| compound | space group | functional | result |
|---|---|---|---|
| Mn(VO)2(PO4)2·4H2O | I4/m | DFT-HSE06 | computed smallest direct band-gap energy Eg,dir 3.78 eV |
| monoclinic ZnWO4 | P21/c, No. 14 | DFT-HSE06 | computed smallest direct band-gap energy Eg,dir 2.03 eV; computed energy gap including spin-orbit interaction 2.03 eV; computed Eg^dir (with SOC) 2.03 eV |
| RbKHgBr4 | P21/m | r²SCAN+rVV10 | computed smallest direct band-gap energy Eg,dir 2.69 eV; computed energy gap including spin-orbit interaction 2.63 eV |
| cubic Ba2ZnSn | Fm-3m, No. 225 | DFT-HSE06 | computed smallest direct band-gap energy Eg,dir 0.38 eV; computed energy gap including spin-orbit interaction 0.12 eV; computed Eg^dir (with SOC) 0.33 eV |
| tetragonal MnF4 | I41md, No. 109 | DFT-HSE06 | computed smallest direct band-gap energy Eg,dir 3.97 eV |
| triclinic HgReF6 | P-1, No. 2 | DFT-HSE06 | computed smallest direct band-gap energy Eg,dir 0.88 eV |
| cubic Na6CdBr2Cl6 | Fm-3m, No. 225 | DFT-HSE06 | computed smallest direct band-gap energy Eg,dir 5.57 eV; computed energy gap including spin-orbit interaction 5.56 eV |
| tetragonal Ba2Cu2TeSF2 | P4mm, No. 99 | DFT-HSE06 | computed smallest direct band-gap energy Eg,dir 2.31 eV; computed energy gap including spin-orbit interaction 2.15 eV; computed Eg^dir (with SOC) 2.15 eV |
| trigonal TlSrNpBr6 | P-31c, No. 163 | DFT-HSE06 | computed smallest direct band-gap energy Eg,dir 3.79 eV |
| triclinic C13H14BrNO3S | P-1, No. 2 | DFT-HSE06 | computed smallest direct band-gap energy Eg,dir 4.98 eV; computed energy gap including spin-orbit interaction 4.97 eV |
| tetragonal MgHg3Se4 | I-42m, No. 121 | GW (G₀W₀@HSE06) | computed smallest direct band-gap energy Eg,dir 1.10 eV; quasiparticle weight at the valence band maximum 0.75; quasiparticle renormalization factor Z at the CBM 0.78; computed energy gap including spin-orbit interaction 1.01 eV; computed Eg^dir (with SOC) 1.01 eV |
| C2H8N2S2Zn2 | Pbca | r²SCAN+rVV10 | computed smallest direct band-gap energy Eg,dir 3.67 eV |
| orthorhombic Ba3AlF9 | Pnma, No. 62 | DFT-HSE06 | computed smallest direct band-gap energy Eg,dir 8.95 eV; computed energy gap including spin-orbit interaction 8.96 eV |
| CaMn2ZrO6 | R3 | DFT-HSE06 | computed smallest direct band-gap energy Eg,dir 1.79 eV |
| monoclinic RbAgMnCl6 | C2, No. 5 | DFT-HSE06 | computed smallest direct band-gap energy Eg,dir 1.67 eV |
| triclinic RbMnCr2O8 | P-1, No. 2 | DFT-HSE06 | computed smallest direct band-gap energy Eg,dir 2.69 eV |